Simulation summary

magnesium cadmium zinc oxide (MgCdZnO3) (No. 160) / SevenNet-l3i5+D3(BJ) (machine-learned potential) / shear modulus (Hill average): 28.03 GPa / Young's modulus (Hill average): 77.82 GPa / elastic constant C11: 154.2 GPa / elastic constant C12: 92.97 GPa / elastic constant C13: 92.17 GPa / elastic constant C33: 182.1 GPa
Nb3MoCN2 (Immm) / MACE-MPA-0 (machine-learned potential) / shear modulus (Hill average): 101.6 GPa / Young's modulus (Hill average): 271.9 GPa / Poisson's ratio (Hill average): 0.338 / longitudinal speed of sound in a polycrystal: 7.128 km/s / transverse speed of sound in a polycrystal: 3.526 km/s / elastic Debye temperature: 514.2 K
hexagonal indium(III) nitride / DFT-PBEsol / shear modulus (Hill average): 54.28 GPa / Young's modulus (Hill average): 143.6 GPa / Poisson's ratio (Hill average): 0.323 / longitudinal speed of sound in a polycrystal: 5.484 km/s / transverse speed of sound in a polycrystal: 2.804 km/s / elastic Debye temperature: 375.2 K [experimental value: Debye temperature = 660 K (wurtzite, calorimetric, calorimetry)]
Ca2Co4Si2GeSb (Amm2) / SevenNet-l3i5 (machine-learned potential) / shear modulus (Hill average): 41.41 GPa / Young's modulus (Hill average): 108.1 GPa / highest zone-centre vibration of the computed cell: 359.0 cm⁻¹ / energy of mixing from CaCo2SiGe and CaCo2SiSb in the I4mm structure: 0.073 meV/atom / Poisson's ratio (Hill average): 0.305 / longitudinal speed of sound in a polycrystal: 5.071 km/s